DFT results

compound & symmetry & case & theory & result \\
\hline
ScBN$_2$ (001) surface & C2/m, monoclinic & 4.9 Å film & r2SCAN & mean distance to the closest neighbouring atom 1.656 Å; distance between the top and bottom atomic planes of the slab 2.867 Å; shortest interatomic distance 1.427 Å \\
Ga$_3$Co$_4$Ge (110) surface & P4/mmm, tetragonal & 6.0 Å film & PBEsol & mean distance to the closest neighbouring atom 2.408 Å; distance between the top and bottom atomic planes of the slab 4.475 Å; shortest interatomic distance 2.322 Å \\
In4SeS3 & - & sheet & r2SCAN & mean distance to the closest neighbouring atom 2.544 Å; out-of-plane distance between the outermost atoms 5.280 Å; cell parameter a 3.919 Å; cell length b 6.783 Å; mean Se–neighbor distance (3 nearest neighbors) 2.633 Å; mean S–neighbor distance (3 nearest neighbors) 2.534 Å \\
Cs2ZnSi & Cmcm & (010) facet, d_slab = 7.8 Å & r2SCAN & mean distance to the closest neighbouring atom 2.967 Å; distance between the top and bottom atomic planes of the slab 7.633 Å; shortest interatomic distance 2.333 Å \\
Co$_3$IrRu (010) surface & Imm2, orthorhombic & 7.1 Å film & PBEsol & mean distance to the closest neighbouring atom 2.447 Å; distance between the top and bottom atomic planes of the slab 5.207 Å; shortest interatomic distance 2.431 Å \\
Hf2Ni4ZnAl & P-3m1 & (10-10) surface, 3.5 Å film & r2SCAN & mean distance to the closest neighbouring atom 2.377 Å; distance between the top and bottom atomic planes of the slab 2.176 Å; shortest interatomic distance 2.350 Å \\
Au$_{12}$Ge (001) surface & Im$\bar{3}$, cubic & 7.7 Å film & r2SCAN & mean distance to the closest neighbouring atom 2.698 Å; distance between the top and bottom atomic planes of the slab 7.244 Å; shortest interatomic distance 2.575 Å \\
NbTaTi$_2$C$_3$ (11$\bar{2}$0) surface & R3m, rhombohedral & 4.6 Å film & r2SCAN & mean distance to the closest neighbouring atom 2.053 Å; distance between the top and bottom atomic planes of the slab 3.160 Å; shortest interatomic distance 1.965 Å \\
Sn$_2$Co$_2$Ca (100) surface & I4/mmm, tetragonal & 6.3 Å film & r2SCAN & mean distance to the closest neighbouring atom 2.610 Å; distance between the top and bottom atomic planes of the slab 5.091 Å; shortest interatomic distance 2.417 Å \\
CuBa$_2$O$_4$ (001) surface & I4/mmm, tetragonal & 19.1 Å film & r2SCAN & mean distance to the closest neighbouring atom 2.159 Å; distance between the top and bottom atomic planes of the slab 16.68 Å; shortest interatomic distance 1.885 Å \\
HfPd5In4 & P4/mmm & (110) surface, 9.4 Å film & r2SCAN & mean distance to the closest neighbouring atom 2.753 Å; distance between the top and bottom atomic planes of the slab 7.397 Å; shortest interatomic distance 2.671 Å \\
In$_2$Ni$_9$La (100) surface & P4/mbm, tetragonal & 8.2 Å film & r2SCAN & mean distance to the closest neighbouring atom 2.465 Å; distance between the top and bottom atomic planes of the slab 6.705 Å; shortest interatomic distance 2.335 Å \\
Ni$_5$Mn (010) surface & Cmmm, orthorhombic & 15.7 Å film & PBEsol & mean distance to the closest neighbouring atom 2.433 Å; distance between the top and bottom atomic planes of the slab 13.83 Å; shortest interatomic distance 2.404 Å \\
Sc$_6$Se$_5$ (110) surface & C2/m, monoclinic & 10.8 Å film & r2SCAN & mean distance to the closest neighbouring atom 2.623 Å; distance between the top and bottom atomic planes of the slab 9.494 Å; shortest interatomic distance 2.537 Å \\
NaCuF3 & Pnma & (100) surface, 8.3 Å film & HSE06 & mean distance to the closest neighbouring atom 1.959 Å; distance between the top and bottom atomic planes of the slab 7.630 Å; shortest interatomic distance 1.838 Å \\
Pd$_3$Fr$_2$Te$_4$ (110) surface & Fmmm, orthorhombic & 6.0 Å film & r2SCAN & mean distance to the closest neighbouring atom 2.874 Å; distance between the top and bottom atomic planes of the slab 4.431 Å; shortest interatomic distance 2.509 Å \\
Hf2V2S4Te3Se & - & sheet & r2SCAN & mean distance to the closest neighbouring atom 2.529 Å; out-of-plane distance between the outermost atoms 3.843 Å; cell parameter a 7.165 Å; cell length b 12.52 Å; mean Te–neighbor distance (3 nearest neighbors) 2.841 Å; mean Se–neighbor distance (3 nearest neighbors) 2.593 Å \\
MoTi$_4$C$_4$ (001) surface & I4/m, tetragonal & 4.3 Å film & r2SCAN & mean distance to the closest neighbouring atom 2.069 Å; distance between the top and bottom atomic planes of the slab 2.269 Å; shortest interatomic distance 2.056 Å \\
MnFe2PdNi2 & - & (110) film, about 7 Å thick (on the ordered crystal's own axes), with Pt for the outermost Mn & PBEsol & mean distance to the closest neighbouring atom 2.430 Å; out-of-plane distance between the outermost atoms 5.795 Å; substituent–host nearest-neighbor distance in the film 2.564 Å \\
Ag$_2$MgGeTe$_4$ (100) surface & I$\bar{4}$2m, tetragonal & 6.3 Å film & HSE06 & mean distance to the closest neighbouring atom 2.645 Å; distance between the top and bottom atomic planes of the slab 5.900 Å; shortest interatomic distance 2.577 Å \\
Sr$_6$Sb$_3$O$_2$ & - & (101)-oriented film, about 15 Å thick (on the ordered crystal's own axes), with S for the outermost O & PBEsol & mean distance to the closest neighbouring atom 2.744 Å; out-of-plane distance between the outermost atoms 14.94 Å; substituent–host nearest-neighbor distance in the film 2.734 Å \\
GaCu$_2$CaGe (010) surface & Imm2, orthorhombic & 12.2 Å film & r2SCAN & mean distance to the closest neighbouring atom 2.520 Å; distance between the top and bottom atomic planes of the slab 10.46 Å; shortest interatomic distance 2.345 Å \\
IrCuLaGe$_2$ (100) surface & I$\bar{4}$m2, tetragonal & 4.2 Å film & r2SCAN & mean distance to the closest neighbouring atom 2.507 Å; distance between the top and bottom atomic planes of the slab 3.388 Å; shortest interatomic distance 2.426 Å \\
Ga$_2$BN$_3$ (100) surface & Imm2, orthorhombic & 8.8 Å film & r2SCAN & mean distance to the closest neighbouring atom 1.659 Å; distance between the top and bottom atomic planes of the slab 7.410 Å; shortest interatomic distance 1.455 Å \\